[ωB97M-V/SMD//B3LYP-D4] the aqueous cleavage of the Si-O bond of Si(NH2)(OH)2-OSiH3 (a cluster model of silicon oxynitride) by HF with H3PO4, 3 further explicit waters, etchant at 1 mol/L, its parts already together, associative path (remark: this method missed its lab check): Eel(reactant complex) − Eel(separated reactants) = -67.3 kJ/mol, electronic energy of transition state 1 (silicon–fluorine bond formation) referenced to the infinitely separated reactants = -57.4 kJ/mol, relative electronic energy of the adduct intermediate (separated reactants set to zero) = -113.7 kJ/mol, electronic energy of the second transition state (Si–O bond breaking with 2 hydrogen transfers) with respect to the isolated reactants = -59.0 kJ/mol, electronic energy of the exit-channel complex relative to the separated-reactant asymptote = -65.9 kJ/mol
[optB88-vdW//rev-vdW-DF2] the reaction Ru(dmbd)(CO)3(g) + 12 H2O(g) → Ru(s) + 6 CO2(g) + 3 CO(g) + 17 H2(g), dmbd: 2,3-dimethylbutadiene (remark: this method missed its lab check, putting depositions too far uphill): ΔE_elec of reaction = 8.26 eV, ΔG at 200 °C with each gas at 1 bar = -2.00 eV, ΔG at 300 °C with each gas at 1 bar = -3.47 eV, ΔG at 400 °C with each gas at 1 bar = -4.98 eV
[LC-ωPBE-D3(BJ)/SMD//B3LYP-D4] aqueous oxidation of the Ge-Si bond of Ge(OH)2-Si on an edge of a ten-atom cage cut from silicon and capped with H, as on a (100) face, with Si elsewhere (a cluster model of SiGe) by HO2⁻, 3 further explicit waters, etchant at 1 mol/L, multistep oxidation (remark: this method missed its lab check): Gibbs free energy of the reactant complex relative to the separated reactants at 25 °C = 1.2 kJ/mol, free energy of the Si–O bond-forming transition state TS1 relative to the isolated reactants at 25 °C = 30.9 kJ/mol, ΔG(INT) vs. separated reactants (bond intact, 25 °C) = 8.6 kJ/mol, Gibbs energy of the second transition state relative to the separated reactants (Ge-O forms, Ge-Si breaks and O-O breaks, 25 °C) = 57.1 kJ/mol, G_rel of the product complex (25 °C, reference: infinitely separated reactants) = -418.0 kJ/mol
[r2SCAN+rVV10] B1-phase AlN with Li occupying 4.17% and P occupying 4.17% of cation sites, stress-free, one quasi-random Al44Li2P2N48 cell: average effective coordination number of N = 5.8, average length of bonds to N = 2.006 Å
[LAK on r2SCAN geometries] amorphous InGaZnO4 of low density (5.53 g/cm³), O atom (bonded to 1 In and 2 Ga; 3.82 Å from the defect) at two interstitial H from a split H2 (charge 0; as one H on metal and a hydroxyl; the metals nearest to either H are Zn at 1.7 Å, Zn at 1.7 Å, Zn at 2.3 Å, Ga at 2.4 Å and Ga at 2.6 Å) (remark: such values missed their lab check; a learned potential made the glass): ¹⁷O quadrupolar coupling constant C_Q = 5.06 MHz
[ωB97X-D3(BJ)] GeH3CH2CH3 + Zn(C2H5)2 → GeH2(CH2CH3)2 + ZnH(C2H5) TS (ligand exchange, gas phase), singlet path: incipient Zn–H bond distance = 1.65 Å, MBO of the forming Zn–H bond = 0.61
[r2SCAN-D4//ωB97X-D3(BJ)] formation of Rh(CO)4 and OH from RhH(CO)4 and a free O atom via gas-phase abstraction (remark: the same calculation in ωB97M-V missed its lab check on transition metals' reaction enthalpies): enthalpy of reaction at 298 K = -156.3 kJ/mol
[optB88-vdW//rev-vdW-DF2] hydrogen loss from adsorbed CH3CH(CH3)OH (CH3CH(CH3)OH* → CH3C(CH3)OH* + H*) on the Rh(111) slab carrying 1.9 preadsorbed C5H4Me groups per nm², 1.57 nm² cell (remark: the same calculation in rev-vdW-DF2 missed its lab check on clean surfaces' barriers; any barrier to entering the layer is left out): energy of the activated complex relative to the reactant in the gas phase = 0.04 eV
[DFT-r2SCAN] Ru2Al3 (I4/mmm), Sb migration by the vacancy mechanism, starting from Sb on Ru's site and a vacancy of Ru, whose lowest pair has Sb moved to Al's site (remark: not checked against measurements; an upper bound; activation energies built on it missed their lab check): migration barrier within the (001) plane = 3.96 eV, maximum saddle-point energy of the dopant-moving jumps, with the lowest dopant–vacancy pair as zero = 2.91 eV
[DFT-r2SCAN] amorphous In-Ga-Zn-O (In:Ga:Zn = 2:1:3), O atom (bonded to 1 In and 3 Zn; 3.44 Å from the defect) at an O vacancy with one H 2.6 Å away (charge -1; as H on metal; the missing O was bonded to 3 In and 1 Zn; the metals nearest to the vacant site are In at 1.8 Å, Zn at 2.3 Å, In at 2.3 Å, In at 2.6 Å and Zn at 2.8 Å) (remark: not checked against measurements; a learned potential made the glass; it may ionize in a larger cell; metals trap two of the electrons, and in HSE06 such forms are almost never as stable as charge +1; without the cell's charged background, about 0.2 eV higher per unit of positive charge; with the core hole its sign may differ): initial-state oxygen 1s core-electron binding energy minus its mean value in the film without defects = 0.49 eV, initial-state O 1s core-level binding energy shift relative to the same atom in the defect-free structure = 0.26 eV
[rev-vdW-DF2] the reaction Ru(Me-amd)2(CO)2* → Ru(Me-amd)(CO)2* + Me-amd* on Al-terminated RuAl(100) precovered with 1.9 Me-amd per nm², 1.61 nm² cell, Me-amd: N,N'-dimethylacetamidinate (remark: this method missed its lab check on clean surfaces' barriers; DFT didn't follow the whole path): ETS − EIS, with the adsorbed reactant as initial state = 0.65 eV
[RPBE on r2SCAN geometries] IrO2 (P42/mnm), K migration by the vacancy mechanism, on Ir's site, paired with a vacancy of Ir, rich limits set by the pure elements or spontaneous vacancies, ignoring other compounds (remark: the same calculation in r2SCAN missed its lab check; a structure wasn't relaxed in its final electronic state; an upper bound; diffusion in real samples may be far faster): Q with thermal equilibrium vacancies (Ir-rich limit) = 5.73 eV, Q with thermal equilibrium vacancies (O-rich limit) = 3.90 eV
[DFT-HSE06] 4H-SiC, pair made of a C interstitial and vanadium on the Si site, in its lowest form at each charge (remark: not checked against measurements): transition level ε(0/-1) measured from the VBM = 2.02 eV, ∂(ε(0/-1) − E_VBM)/∂P = 1 meV/GPa, shift per unit pressure of the (0/-1) trap depth measured from the conduction band edge, EC − ET = 2 meV/GPa
[r2SCAN molecular dynamics] bare Ge(100), with buckled dimers (p(2×2)), recoil ejection of Ge from the surface, kick 50° from the outward normal at a random open azimuth to the Ge atom, which has 3 Ge-Ge bonds to the surface and is outermost, 1.28 nm² cell at 0 K, one trajectory after a recoil of 11.08 eV: attractive force drawing Ge back to the surface after 14.84 fs = 2.06 eV/Å, attractive force drawing Ge back to the surface after 31.52 fs = 2.05 eV/Å, attractive force drawing Ge back to the surface after 52.01 fs = 1.13 eV/Å, attractive force drawing Ge back to the surface after 73.75 fs = 0.64 eV/Å, attractive force drawing Ge back to the surface after 100.67 fs = 0.47 eV/Å, attractive force drawing Ge back to the surface after 127.54 fs = 0.69 eV/Å
[RPBE] Y at a Σ = 7 (321)[-111] symmetric tilt boundary in BCC Mo, one solute atom per 0.93 nm² (remark: only its sign in r2SCAN was checked against measurements): solute-induced change in the work of separation per solute atom in the Rice-Wang model, lowest-energy site on either fracture surface (negative = embrittling) = -1.14 eV
[r2SCAN+rVV10//rev-vdW-DF2] the reaction SiH2I2* → SiHI2* + H* on Si-terminated TaSi2(10-12) precovered with 6.5 I per nm², 1.53 nm² cell (remark: the same calculation in rev-vdW-DF2 missed its lab check on clean surfaces' barriers; the surface itself rearranges; the layer rearranges into a higher form than its reference, and a lower one may exist; the barrier may be far too high, as the path may not begin at the reactant's lowest pose; the search may have missed a lower arrangement of the layer; a lower path, on which other bonds change too, may exist): reverse reaction barrier with respect to separately adsorbed products = 1.68 eV
[HSE06 on r2SCAN geometries] amorphous Ga2O3, Ga atom (bonded to 5 O at 1.89 to 2.07 Å), defect-free, quenched sample 7 (remark: such values missed their lab check; a learned potential made the glass): gallium-71 quadrupolar coupling C_Q = -17.7 MHz
[LAK on r2SCAN geometries] amorphous In-Ga-Zn-O (In:Ga:Zn = 4:2:3), H atom (neighbours Zn at 1.57 Å (which has 3 O), In at 2.16 Å (5 O); nearest O at 2.81 and 2.98 Å) at an O vacancy holding one H (charge 0; as H on metal; the missing O was bonded to 3 In and 1 Zn; nearest metals In at 1.9 Å, In at 2.4 Å, Zn at 2.5 Å, In at 2.6 Å and Zn at 3.6 Å) (remark: a learned potential made the glass; it may ionize in a larger cell; this form is never the stable one in HSE06): l = 0 component of the spin population in the atom's PAW augmentation sphere = 0.025 electrons
[DFT-HSE06] O_i near the a-Hf0.5Zr0.5O2/a-SiO2 interface, 1.2 Å into the amorphous Hf0.5Zr0.5O2 from interface 1, bonded to 3 Zr at charge +1, bonded to 3 Zr at charge -2, Fermi level at the VBM of amorphous Hf0.5Zr0.5O2, against O2 molecules (remark: one site in one model; includes a wider rearrangement of the stack; the defect moves or rebonds away from this site; not converged with the cell's size; not checked against measurements): formation energy for a defect charge of +1 = 1.08 eV, formation energy for a defect charge of 0 = 1.17 eV
[BEEF-vdW on rescaled rev-vdW-DF2 geometries] surface-bound Cl atom on the Al-terminated NiAl(100) slab, 1.5 Cl atoms/nm², most stable site (remark: the same calculation in rev-vdW-DF2 missed its lab check on pure metals; the clean slab may be magnetic): E_ads (Cl, ref. HCl − ½ H2 gas), negative if exothermic = -2.04 eV
[rev-vdW-DF2] clean Ir(111), ordered monolayer of the alkyne C6H10 (R-C≡CH → RCC* + ½ H2, R = butyl), 3.93 molecules per nm², 1 per cell (remark: this kind of calculation missed its lab check; such tilts were far too large): tilt angle of the tails relative to the surface normal = 48 °
[ωB97M-V/SMD//B3LYP-D4 with no outer waters] the aqueous conversion of [Nb(C6H4O2)(C6H5O2)(OH)2(H2O)] (distorted octahedral, singlet, ligand bound by 3 phenolic O, protonated at phenolic O) to [Nb(C6H4O2)2(OH)(H2O)2] (pentagonal bipyramidal, singlet, ligand bound by 4 phenolic O), balanced by liquid water; ligand, in any protonation state: catecholate (remark: not checked against measurements): change in standard Gibbs free energy at 25 °C = 6.8 kJ/mol
[DFT-r2SCAN] O interstitial in an amorphous In-Ga mixed oxide (In:Ga = 2:1 by moles of metal), at a site where it rests at charge 0 as a peroxide ion, with O bonded to In at 2.18 Å, In at 2.23 Å, In at 2.26 Å, and O bonded to In at 2.17 Å, In at 2.43 Å, In at 2.56 Å (remark: a learned potential made the glass; not checked against measurements, and a related check on crystals missed; one site in one model): transition level ε(0/-2) measured from the VBM = 0.74 eV
[r2SCAN+rVV10] Si0.5Ge0.5(100)-(2×1):Cl (one Cl per dimer atom), etch step (*Ge)2(*SiCl)GeCl + Cl(g) → (*Ge)(*SiCl)GeCl2 + *Ge• (Cl• breaking the Ge-Ge back bond), at a site with one Ge that starts bonded to Cl at 2.16, Ge at 2.44, Ge at 2.45 and Si at 2.47 Å, whose 2.44 Å bond breaks, 1.22 nm² cell (remark: one random arrangement of the alloy): Δμz per cell (surface with adsorbed products − initial surface, z pointing out of the surface) = -0.04 e Å
[r2SCAN+rVV10] a free-standing (001) film of 6 cation layers cut from polar orthorhombic (Pca21) ZrO2, polar axis c, 1×2 cell, with 2 × (OH⁻ added on the positive face and H⁺ added on the negative face), doped with 2 Sm for Zr and 1 O vacancy per 53 Å² cell, dopants in the middle layers (remark: not checked against measurements; the doped film is only metastable; sensitive to the arrangement of H; the k-mesh can miss a band edge; 4f levels left out): ionisation potential at the positive polar surface = 6.53 eV, ionisation potential at the negatively polarised face = 7.03 eV, χ (P⁺ surface) = 2.56 eV, electron affinity (EA) on the face with negative polarisation charge = 3.06 eV, calculated bandgap energy (counting any surface states) = 3.97 eV
[DFT-r2SCAN] non-crystalline Ga-Zn oxide of metal composition Ga:Zn = 1:5, Zn atom (bonded to 4 O; 2.71 Å from the defect) (the lower in shift of 2 such) at an O vacancy (charge +2; the missing O was bonded to 1 Ga and 2 Zn; nearest metals Ga at 2.4 Å, Zn at 2.7 Å, Zn at 2.7 Å, Zn at 2.7 Å and Zn at 2.8 Å) (remark: not checked against measurements; a learned potential made the glass; without the cell's charged background, about 0.2 eV higher per unit of positive charge; with the core hole its sign may differ): initial-state zinc 1s core-electron binding energy minus its mean value in the film without defects = -0.45 eV, initial-state Zn 1s core-level binding energy shift relative to the same atom in the defect-free structure = -0.36 eV
[B2GP-PLYP-D3(BJ)//ωB97X-D3(BJ)] gas-phase dissociative ionization e⁻ + Zr(SiMe3)(OMe)3 → Zr(OMe)3 + SiMe3⁺ + 2 e⁻ (remark: not checked against measurements): thermodynamic threshold energy at 0 K = 8.77 eV
[CCSD(T)//ωB97X-D3(BJ)] the gas-phase dissociative ionization e⁻ + MoCpBr2 → MoCpBr + Br⁺ + 2 e⁻ (remark: not checked against measurements): thermodynamic threshold energy at 0 K = 14.99 eV
[HSE06 on r2SCAN geometries] AlSb (F-43m) at 6.25% C occupancy of the Al site (1.1×10²¹ C atoms per cm³), periodic array of neutral dopants, at the undoped r2SCAN+rVV10 lattice, no spin-orbit coupling (remark: not checked against measurements): magnetic moment per dopant atom = 0.50 Bohr magnetons, C local moment = 0.05 Bohr magnetons, mag. moment on the atoms bonded to C = 0.16 Bohr magnetons
[DFT-r2SCAN] m-HfO2(-111) + 10.7 HCl nm⁻² (added to the bare surface), recoil ejection of HCl from the surface, kick along the outward normal to the group HCl as a whole, which has no covalent bonds to the surface and whose Cl lies 2.95 Å below the highest atom, 1.31 nm² cell at 0 K: Cl-H bond length within the group before the kick = 1.30 Å, H-Cl distance at its nearest contact with the surface (before the kick) = 2.33 Å, total Bader charge of the group before recoil = -0.02 e, pre-recoil Bader charge QB of the Cl that receives the kick = -0.41 e
[DLPNO-CCSD(T)/CBS//B3LYP-D4 plus ωB97M-V/SMD solvation] the aqueous reaction S(O)2(OH)(OOH) + SiH3(GeH3) → H2SO4 + SiH3(OGeH3), undissociated molecules at 1 mol/L in pure water, no explicit solvent (remark: checked against only a few measurements): ΔrG(25 °C) = -453.9 kJ/mol
[DFT-r2SCAN] amorphous In-Ga oxide (In:Ga = 1:5), H atom (neighbours Ga at 1.60 Å (which has 4 O), Ga at 1.94 Å (4 O); nearest O at 2.30 and 2.37 Å) at an O vacancy with one H 4.1 Å away (charge +1; as H on metal; the missing O was bonded to 3 Ga; the metals nearest to the vacant site are Ga at 2.2 Å, Ga at 2.6 Å, Ga at 2.9 Å, Ga at 3.1 Å and Ga at 3.1 Å) (remark: such values missed their lab check, which had only other elements; a learned potential made the glass): NQCC C_Q for ²H = 0.059 MHz, quadrupole asymmetry parameter η = 0.68